Computed values

[r²SCAN] AlTi2O5 (C2/m), no spin: theoretical band gap = 0.26 eV
[HSE06] LaZnPO (#129): theoretical band gap = 1.43 eV [experiment: band gap 1.5 eV (approximate)]
[r2SCAN+rVV10] AgBiS (#62) (remark: without spin-orbit coupling): theoretical band gap = 0.14 eV
[HSE06] SrCuF4 (#140): theoretical band gap = 5.56 eV
[DD-r2SCANH with spin-orbit coupling] Mg2GeSiAs4 (#82): theoretical band gap = 1.89 eV
[an optimally tuned hybrid with spin-orbit coupling] defect chalcopyrite ZnGa2S4 (I-4): theoretical band gap = 4.04 eV
[HSE06+D3] SnSb2Te4 (R-3m): theoretical band gap = 0.22 eV
[HSE06] LiNb2O5 (#1): theoretical band gap = 1.52 eV